Simulation summary

Ga2S2Se (space group Cc), -1% biaxial strain in the (001) plane
functional: HSE06
longest Ga–X distance (X = first-shell neighbor): 2.450 angstrom
lattice strain Δd/d0 of the (001) planes: 0.371 %

monoclinic ordered In0.25Ga0.75As0.25Sb0.75 (space group Cm, No. 8), at p = 3 GPa
functional: r2SCAN
longest Ga–X distance (X = first-shell neighbor): 2.903 angstrom
volumetric strain: -4.712 %

orthorhombic GaAlNAs (space group P2221, No. 17), -1% equibiaxial strain in (010)
functional: r2SCAN
longest Ga–X distance (X = first-shell neighbor): 2.087 angstrom
lattice strain Δd/d0 of the (010) planes: 1.104 %

orthorhombic InGaO3 (space group Cmc21, No. 36), -1.5% uniaxial deformation along [100]
functional: r²SCAN+D3(BJ)
longest Ga–X distance (X = first-shell neighbor): 1.972 angstrom
mean ε_trans: 0.718 %

monoclinic ordered In0.5Ga0.5S (space group P21/m, No. 11), +2.4% equibiaxial strain in (010)
functional: HSE06
longest Ga–X distance (X = first-shell neighbor): 2.370 angstrom
lattice strain Δd/d0 of the (010) planes: -0.179 %

orthorhombic BaAlGaSe4 (space group Ama2, No. 40), +1.5% uniaxial deformation along [001]
functional: r2SCAN
longest Ga–X distance (X = first-shell neighbor): 2.452 angstrom
mean ε_trans: -0.369 %

triclinic In5GaAs3PSb2 (space group P1, No. 1)
functional: r2SCAN
longest Ga–X distance (X = first-shell neighbor): 2.511 angstrom

orthorhombic ordered Ga0.2Al0.8N (space group Immm, No. 71), -3% uniaxial deformation along [010]
functional: r2SCAN
longest Ga–X distance (X = first-shell neighbor): 2.104 angstrom
mean ε_trans: 0.953 %

orthorhombic lanthanum gallate (space group Pnma, No. 62)
functional: HSE06
longest Ga–X distance (X = first-shell neighbor): 1.986 angstrom

orthorhombic ordered Ga0.75Al0.25P0.25As0.75 (space group Amm2, No. 38)
functional: HSE06
longest Ga–X distance (X = first-shell neighbor): 2.466 angstrom

Ga4AlP4As (space group Imm2)
functional: r2SCAN
longest Ga–X distance (X = first-shell neighbor): 2.426 angstrom

monoclinic ordered Ga0.25Al0.75P0.75Sb0.25 (space group Cm, No. 8), at p = 1 GPa
functional: HSE06
longest Ga–X distance (X = first-shell neighbor): 2.438 angstrom
volumetric strain: -1.258 %

tetragonal MgIrGa (space group I4mm, No. 107), +1% equibiaxial strain in (001)
functional: r2SCAN
remark: doubtful
longest Ga–X distance (X = first-shell neighbor): 3.199 angstrom

orthorhombic ordered Al1.5Ga0.5CO (space group Fmm2, No. 42), -1.6% uniaxial deformation along [010]
functional: r2SCAN
longest Ga–X distance (X = first-shell neighbor): 1.904 angstrom
mean ε_trans: 0.464 %

GaAl4PAs4 (space group Imm2), at 6 GPa
functional: r2SCAN
longest Ga–X distance (X = first-shell neighbor): 2.402 angstrom
volumetric strain: -6.471 %

monoclinic ordered In0.5Ga0.5Se0.75Te0.25 (space group Cm, No. 8), +2% equibiaxial strain in (100)
functional: r²SCAN+D3(BJ)
longest Ga–X distance (X = first-shell neighbor): 2.670 angstrom
lattice strain Δd/d0 of the (100) planes: -1.437 %

Pd4InGaAl4 (space group C2/m), -3% uniaxial strain along [001]
functional: r2SCAN
longest Ga–X distance (X = first-shell neighbor): 2.605 angstrom
mean ε_trans: 0.947 %

orthorhombic TiV2Ga3 (space group Cmmm, No. 65)
functional: r2SCAN
longest Ga–X distance (X = first-shell neighbor): 2.794 angstrom

tetragonal Ga3NAs2 (space group I-4m2, No. 119), +1% equibiaxial strain in (001)
functional: r2SCAN
remark: doubtful: the result may have an error that comes from the set-up or the analysis
longest Ga–X distance (X = first-shell neighbor): 2.397 angstrom

InGaSSe2 (space group Cc), -1% biaxial strain in the (010) plane
functional: r2SCAN
longest Ga–X distance (X = first-shell neighbor): 2.454 angstrom
lattice strain Δd/d0 of the (010) planes: 0.382 %

monoclinic ordered Ga0.5Al0.5P (space group C2/m, No. 12), at p = 2 GPa
functional: r2SCAN
longest Ga–X distance (X = first-shell neighbor): 2.491 angstrom
volumetric strain: -2.337 %

Ag2InGaSeTe3 (space group P1), at 4 GPa
functional: HSE06
longest Ga–X distance (X = first-shell neighbor): 2.588 angstrom
volumetric strain: -7.319 %

orthorhombic Y3GaO6 (space group Cmc21, No. 36)
functional: HSE06
longest Ga–X distance (X = first-shell neighbor): 1.865 angstrom

monoclinic LiCuGa2Se2S2 (space group C2, No. 5)
functional: HSE06
longest Ga–X distance (X = first-shell neighbor): 2.409 angstrom

orthorhombic InGa2P2Sb (space group Imm2, No. 44), -2.25% uniaxial deformation along [010]
functional: HSE06
longest Ga–X distance (X = first-shell neighbor): 2.584 angstrom
mean ε_trans: 0.541 %

orthorhombic GaAl2N3 (space group Immm, No. 71)
functional: r2SCAN
longest Ga–X distance (X = first-shell neighbor): 2.088 angstrom

monoclinic ordered In0.75Ga0.25Se0.25S0.75 (space group Pm, No. 6), -2% equibiaxial strain in (001)
functional: HSE06
longest Ga–X distance (X = first-shell neighbor): 2.679 angstrom
lattice strain Δd/d0 of the (001) planes: 0.556 %

monoclinic GaAlS2Se (space group Cm, No. 8), -0.5% equibiaxial strain in (100)
functional: r2SCAN
longest Ga–X distance (X = first-shell neighbor): 2.422 angstrom
lattice strain Δd/d0 of the (100) planes: 0.157 %